1. orthorhombic CeAl4 (Imma, No. 74): r²SCAN ρ 4.12 g/cc, formation energy with respect to competing phases 18 meV atom⁻¹, E_coh per atom 4.02 eV/atom, electronic DOS g(EF) 0.45 per eV per atom [expt.: CeAl4 (tetragonal, I4/mmm): density = 4.253 g/cm³ (X-ray density)]
2. tetragonal Hf2TaSi2 (P4/mbm, No. 127): r²SCAN ρ 11.54 g/cc, formation energy with respect to competing phases -27 meV atom⁻¹, E_coh per atom 6.84 eV/atom, electronic DOS g(EF) 0.31 per eV per atom
3. hexagonal Li7BiSe2 (P63/mmc, No. 194): r²SCAN ρ 3.55 g/cc, formation energy with respect to competing phases 43 meV atom⁻¹, E_coh per atom 2.91 eV/atom
4. Cd3BeO4 (Pmn21): r²SCAN ρ 6.46 g/cc, formation energy with respect to competing phases 107 meV atom⁻¹, E_coh per atom 3.88 eV/atom